Simulation summary

When the (001) surface of HfSiTe [P4/nmm] (ending in Te over Hf) is calculated with r2SCAN+rVV10, the surface energy γ is 0.23 J m⁻².
When Ga on Sr's site in Sr2GaTaO6 [I4/m] is calculated with hybrid DFT (HSE06), the charge-state transition level (+1/-1) referenced to the VBM is 2.93 eV and the charge-state transition level (+1/-1) under the CBM is 2.73 eV.
We ran DFT (r2SCAN) on Sc4N3 [R-3m] and found that its computed bandgap is 0.00 eV.
When interstitial C next to interstitial C in C [Fd-3m] is calculated with hybrid DFT (HSE06), the Eb (> 0 is attractive) for EF at the VBM is 5.13 eV, the Eb (> 0 is attractive) for EF at midgap is 7.01 eV, the Eb (> 0 is attractive) for EF at the CBM is 5.31 eV and the Eb (> 0 is attractive) for neutral defects is 7.01 eV.